First-principles data

According to r2SCAN+rVV10, InAuTe2 (I-42m, #121) has a volume of 33 Å³ per atom.
According to r2SCAN, HfRuGe (Pnma) (no spin) has a bulk modulus of 191 GPa.